Calculated properties

Formula & Space group & System & Method & Valence band maximum below the vacuum level [eV] \\
\hline
monoclinic HgI$_2$Pb$_2$S$_2$(010) surface & C2/m & 11.1 Å film & HSE06 hybrid DFT & 6.3 \\
monoclinic beryllium copper gallium selenide BeCuGaSe$_3$(010) surface & Cm & 7.7 Å film & r2SCAN meta-GGA & 5.4 \\
BeZnSe2 & Pmn21 & (110) surface, 10.2 Å film & r²SCAN+rVV10 & 5.6 \\
Cd2HgSSe2 & P3m1 & (11-20) surface, 10.6 Å film & DFT (PBEsol) & 5.6 \\
rhombohedral PbSSeSn(10$\bar{1}$0) surface & R$\bar{3}$m & 3.6 Å film & HSE06 hybrid DFT & 4.9 \\
Pb2SnS2Te & P-3m1 & (11-20) surface, 4.3 Å film & r2SCAN meta-GGA & 4.9 \\
monoclinic iridium phosphide IrP$_2$(010) surface & P2$_1$/c & 5.8 Å film & r2SCAN meta-GGA & 5.5 \\
In2PAs & Pmn21 & (010) surface, 17.0 Å film & r2SCAN meta-GGA & 5.1 \\